First-principles data

perovskite LaNiO₃ (#167)
functional: optB88-vdW
remark: doubtful: it includes the strain energy of another functional's geometry
E_form: -2.51 eV atom⁻¹

Ba₄Te₃O (#221)
functional: SCAN
remark: doubtful: it includes the strain energy of another functional's geometry
E_form: -1.90 eV atom⁻¹

Zn₄CuSi (#123)
functional: PET-OMat-S (machine-learned potential)
E_form: 0.08 eV atom⁻¹

TiZrCrMo₃ (#160)
functional: HSE06 hybrid DFT
E_form: 0.15 eV atom⁻¹

HfMnCu₃Zn (#160)
functional: DFT-LDA
remark: not the ground state; doubtful: it includes the strain energy of another functional's geometry
E_form: 0.05 eV atom⁻¹

MgTaVO2F8 (Cm)
functional: vdW-DF
E_form: -3.36 eV atom⁻¹

ScAgSSe (#8)
functional: DFT-LDA
remark: doubtful: it includes the strain energy of another functional's geometry
E_form: -1.25 eV atom⁻¹

AlNbO4 (F-43m)
functional: MS2
remark: doubtful: it includes the strain energy of another functional's geometry
E_form: -2.79 eV atom⁻¹